At the DFT-PBEsol level, 3.12 cat.% Gd + 3.12 cat.% Ga co-doped tetragonal Hf<sub>0.5</sub>Zr<sub>0.5</sub>O<sub>2</sub> (P42/nmc) with compensating O vacancies on 1.56% of O sites (stress-free, one quasi-random Hf15Zr15GdGaO63 cell) (remark: not checked against measurements; the tetragonal cell is distorted, and is tetragonal only on average) shows a mean electronic dielectric constant of 5.28.
At the r²SCAN+rVV10 level, monoclinic (P21/c) ZrO2 with Mo on 12.5% of the cation sites and compensating vacancies on 6.25% of the cation sites (stress-free, one quasi-random Zr26Mo4O64 cell) (remark: not checked against measurements) shows a mean electronic dielectric constant of 5.07.
According to DFT-HSE06, monoclinic (P21/c) ZrO2 with Mo on 6.25% of the cation sites and compensating vacancies on 3.12% of the cation sites (stress-free, one quasi-random Zr29Mo2O64 cell) (remark: not checked against measurements) has a mean electronic dielectric constant of 4.61.
At the DFT (LDA) level, polar orthorhombic (Pca21) ZrO<sub>2</sub> with Lu on 12.5% of the cation sites and compensating vacancies on 3.12% of the O sites (stress-free, one quasi-random Zr28Lu4O62 cell) (remark: not checked against measurements; the polar phase is strongly distorted; the atoms moved further after the cell was relaxed, which leaves some stress) shows a mean electronic dielectric constant of 5.33.